Calculated properties

formula & system & functional & remark & result \\
\hline
hydroxylated monoclinic HfO$_2$ ($\bar{1}$11) facet with 2.3 terminal OH and 2.3 μ-OH groups per nm² & O atom (in C9H24HfN3O3; bonded to H and O; donating an H bond to O) of the adsorbed product of the step O-Hf(NEtMe)3* + O3 → O-Hf(NEtMe)2(NMeCHMe-OOOH)* (earlier: Hf(NEtMe)4 binds at O-H and loses NEtMe as HNEtMe), adsorbed at an areal density of 0.76/nm² & PBEsol ΔSCF on r2SCAN+rVV10 geometries & its lab check passed, but had no case like this; the product may have lower forms; less sure, as electrons probably drifted into a level that the hole pulls down & O 1s core ionization energy (relative to the vacuum level of the surface with no adsorbate, calibrated using one experimental peak) 538.93 eV; O 1s BE shift from the substrate signal 3.58 eV \\
(101)-oriented α-cristobalite SiO$_2$ with a single-silanol surface concentration of 4.9 × 10¹⁴ cm⁻² & surface O atom (bonded to Si, and to Si of the adsorbate; 0.4 Å below the adsorbate-free surface's top heavy atom) beside the adsorbed product of the step Si-O-H* + HfCl4 → Si-O-HfCl3* + HCl (earlier: SiCl4 binds at O-H and loses Cl as HCl, then H2O replaces the grafted group's Cl with OH, releasing HCl (three times)), adsorbed at an areal density of 0.61/nm² & r2SCAN ΔSCF on r2SCAN+rVV10 geometries & its lab check passed, but had no case like this; the product may have lower forms & O 1s core ionization energy (relative to the vacuum level of the surface with no adsorbate, calibrated using one experimental peak) 537.84 eV; O 1s BE shift from the substrate signal -0.13 eV; ΔBE_initial(O 1s) vs. substrate peak -0.19 eV; final-state contribution to the O 1s core-level shift relative to the substrate peak 0.06 eV \\
amorphous Al$_2$O$_3$ with 7.2 OH groups/nm² & surface O atom (bonded to H and Al, and to C of the adsorbate; 1.4 Å below the adsorbate-free surface's top heavy atom) beside intact adsorbed CH2, adsorbed at an areal density of 0.90/nm² & HSE06 ΔSCF on r2SCAN+rVV10 geometries & one small patch, and a learned potential made the glass; the surface is metastable, as it has a lower form; at best metastable, as a reacted form is lower; a bond of the surface opens & O 1s core ionization energy (relative to the vacuum level of the surface with no adsorbate, calibrated using one experimental peak) 538.22 eV; O 1s BE shift from the substrate signal 2.23 eV \\
amorphous InGaZnO$_4$ with 6.9 OH groups/nm² & surface O atom (bonded to 2 Zn, and to Hf of the adsorbate; accepting an H bond from O; 1.7 Å below the adsorbate-free surface's top heavy atom) beside intact adsorbed HfCl4, adsorbed at an areal density of 0.86/nm² & HSE06 ΔSCF on r2SCAN+rVV10 geometries & its lab check passed, but had no case like this; one small patch, and a learned potential made the glass; the surface is metastable, as it has a lower form; a bond of the surface opens & O 1s core ionization energy (relative to the vacuum level of the surface with no adsorbate, calibrated using one experimental peak) 534.52 eV; O 1s BE shift from the substrate signal -0.01 eV \\